First-principles data

Calculations on Ru(10-11): cyclo[CCHCHCHCHCH]* → cyclo[CCCHCHCHCH]* + H* with harmonic transition-state theory on optB88-vdW//rev-vdW-DF2 (remark: the same calculation in rev-vdW-DF2 missed its lab check on barriers) yield a 200 °C forward rate constant, log10(k/s⁻¹) of 9.0, a 300 °C forward rate constant, log10(k/s⁻¹) of 9.8, a 400 °C forward rate constant, log10(k/s⁻¹) of 10.3 and a lg(k_rev/s⁻¹) at 300 °C, site-normalised, unit coverages of 7.2.
Calculations on Al(CH3)2* + MoO2Br2* → Al(CH3)2Br* + MoO2Br* on Mo(110) with harmonic transition-state theory on rev-vdW-DF2 (remark: this method missed its lab check on barriers; only an estimate, as no saddle converged; a reactant or product has no intact minimum) yield a log10 of the forward rate constant in site⁻¹ s⁻¹ at 200 °C and unit coverages of 8.7, a log10 of the forward rate constant in site⁻¹ s⁻¹ at 300 °C and unit coverages of 9.2 and a log10 of the forward rate constant in site⁻¹ s⁻¹ at 400 °C and unit coverages of 9.7.
With harmonic transition-state theory on r²SCAN+rVV10//rev-vdW-DF2, we obtain for the reaction CH3C(O)CHC(CH2)O* + O* → CH2C(O)CHC(CH2)O* + OH* on Rh(111) (remark: the same calculation in rev-vdW-DF2 missed its lab check on barriers; the barrier may be too low, as DFT didn't follow the whole path; the slab's lower magnetic state isn't used) a log10 of the forward rate constant in site⁻¹ s⁻¹ at 200 °C and unit coverages of 3.3, a log10 of the forward rate constant in site⁻¹ s⁻¹ at 300 °C and unit coverages of 4.8, a log10 of the forward rate constant in site⁻¹ s⁻¹ at 400 °C and unit coverages of 5.8 and a lg(k_rev/s⁻¹) at 300 °C, site-normalised, unit coverages of 3.4.
Calculations on the reaction CCHCHCHC* → CHCHCHC* + C* on Ir(111) with harmonic transition-state theory on RPBE//rev-vdW-DF2 yield a 200 °C forward rate constant, log10(k/s⁻¹) of -5.6, a 300 °C forward rate constant, log10(k/s⁻¹) of -2.5, a 400 °C forward rate constant, log10(k/s⁻¹) of -0.3 and a lg(k_rev/s⁻¹) at 300 °C, site-normalised, unit coverages of 4.4.
Calculations on AlH(CH3)2Cl(a) → Al(CH3)2Cl(a) + H(a) on the Al-terminated (001) face of θ-CuAl2 with harmonic transition-state theory on RPBE//rev-vdW-DF2 (remark: an adsorbate has partly split) yield a 200 °C forward rate constant, log10(k/s⁻¹) of 8.7, a 300 °C forward rate constant, log10(k/s⁻¹) of 9.5 and a 400 °C forward rate constant, log10(k/s⁻¹) of 10.0.
Calculations on the reaction TiCpCl3* + H* → TiCpCl2* + HCl* on Si-terminated C54-TiSi2(111) with harmonic transition-state theory on RPBE//rev-vdW-DF2 (remark: only an estimate, as no saddle converged) yield a log10 of the forward rate constant in site⁻¹ s⁻¹ at 200 °C and unit coverages of -4.5, a log10 of the forward rate constant in site⁻¹ s⁻¹ at 300 °C and unit coverages of -1.6, a log10 of the forward rate constant in site⁻¹ s⁻¹ at 400 °C and unit coverages of 0.5 and a lg(k_rev/s⁻¹) at 300 °C, site-normalised, unit coverages of 6.3.
Calculations on the reaction N2H4* → 2 NH2* on Mo/N-terminated β-Mo2N(001) with harmonic transition-state theory on RPBE//rev-vdW-DF2 yield a 200 °C forward rate constant, log10(k/s⁻¹) of 11.6, a 300 °C forward rate constant, log10(k/s⁻¹) of 11.9, a 400 °C forward rate constant, log10(k/s⁻¹) of 12.2, a lg(k_rev/s⁻¹) at 300 °C, site-normalised, unit coverages of -7.8 and a log10 of the probability of reaction per surface impingement from the gas at 300 °C of 0.0.
Calculations on the reaction (Cp)* → cyclo[CCHCHCHCH]* + H* on Ni/Si-terminated NiSi(111) precovered with 13.0 Si per nm² (A = 1.16 nm²) with harmonic transition-state theory on optB88-vdW//rev-vdW-DF2 (remark: the same calculation in rev-vdW-DF2 missed its lab check on clean surfaces' barriers) yield a 200 °C forward rate constant, log10(k/s⁻¹) of 2.7, a 300 °C forward rate constant, log10(k/s⁻¹) of 4.9, a 400 °C forward rate constant, log10(k/s⁻¹) of 6.5 and a lg(k_rev/s⁻¹) at 300 °C, site-normalised, unit coverages of 1.1.
With harmonic transition-state theory on optB88-vdW//rev-vdW-DF2, we obtain for the dissociation of (CH3)3CN* into CH3C(CH2)(CH3)N* and H* on the Si-terminated (112) surface of tetragonal MoSi2 precovered with 16.9 Si/nm² (A = 1.24 nm²) (remark: the same calculation in rev-vdW-DF2 missed its lab check on clean surfaces' barriers; the surface itself rearranges; the layer rearranges into a lower form than its reference; the layer has a lower arrangement that the search missed; counts from the reactant's rearranged layer) a 200 °C forward rate constant, log10(k/s⁻¹) of -7.1, a 300 °C forward rate constant, log10(k/s⁻¹) of -3.7, a 400 °C forward rate constant, log10(k/s⁻¹) of -1.3 and a lg(k_rev/s⁻¹) at 300 °C, site-normalised, unit coverages of -10.1.